Calculated properties

Q: What does HSEsol give for a neutral F interstitial defect in tetragonal ordered Mo0.5W0.5O3 in P4mm (32-atom cell)?
A: The calculated HOMO-LUMO gap is 1.277 eV, the net spin magnetisation per cell is 1 Bohr magnetons and the largest local magnetic moment (spin contribution) is 0.744 Bohr magnetons.

Task: estimate the DFT-PBEsol result for a Ca substitutional on Ag in chalcopyrite AgInSe2 (1 in 8).
Answer: calculated HOMO-LUMO gap 0.000 eV

Q: What does OFR2 give for hexagonal ordered Cs2.5K0.5Bi in P-6m2?
A: The calculated HOMO-LUMO gap is 0.000 eV.

Task: estimate the DD-RSH-CAM result for a Ta substitutional on Ti in tetragonal Sn2TiO4 in P4_2/mbc (1 in 4).
Answer: calculated HOMO-LUMO gap 1.928 eV, net spin magnetisation per cell 1 Bohr magnetons and largest local magnetic moment (spin contribution) 0.730 Bohr magnetons